Computed values

crystal & symmetry & case & theory & remark & maximum zone-center phonon frequency (no LO-TO splitting) [cm-1] \\
\hline
Sn$_3$Li$_2$SiTe$_6$ & No. 12 & - & PET-OMAD-S (machine-learned potential) & without LO-TO splitting & 263 \\
Cs2CuAuI6 & I4/mmm & - & PET-OMAD-S (machine-learned potential) & without LO-TO splitting & 261 \\
RhInF$_6$ & No. 148 & - & DFT-LDA & without LO-TO splitting & 583 \\
LiPO$_2$ & No. 11 & - & rev-vdW-DF2 & without LO-TO splitting & 1023 \\
HgZnSSe & No. 156 & under biaxial strain of -4.5% in the (10$\bar{1}$0) plane & MACE-MPA-0+D3(BJ) (machine-learned potential) & without LO-TO splitting & 311 \\
magnesium dichloride (MgCl$_2$) & - & 2D sheet, under an in-plane biaxial strain of +1% & GGA-PBEsol & without LO-TO splitting & 387 \\
NiMn$_2$Si & No. 139 & - & GGA-PBEsol & without LO-TO splitting & 354 \\
Al$_4$NiTi & No. 22 & - & GGA-PBEsol & without LO-TO splitting & 417 \\
Sn$_2$In$_3$AgAu$_3$ & No. 20 & - & SevenNet-0 (machine-learned potential) & without LO-TO splitting & 138 \\
cubic SnK$_2$I$_6$ & - & - & PET-MAD-S 1.6 (machine-learned potential) & without LO-TO splitting & 162 \\
Pb6Si3C & I-4m2 & - & PET-OMat-S (machine-learned potential) & without LO-TO splitting & 461 \\
Ga$_3$In$_5$As$_8$ & No. 12 & - & SevenNet-0 (machine-learned potential) & without LO-TO splitting & 145 \\
Cs3NaNb4O12 & Im-3m & - & GGA-PBEsol & without LO-TO splitting & 754 \\
CuMn$_2$Hf & No. 123 & - & PET-OMat-S (machine-learned potential) & without LO-TO splitting & 201 \\
MnTl$_2$FCl$_3$ & No. 71 & - & GGA-PBEsol & not the ground state; without LO-TO splitting & 393 \\
LiNa$_2$PSe$_4$ & No. 82 & - & PET-OMat-S (machine-learned potential) & without LO-TO splitting & 404 \\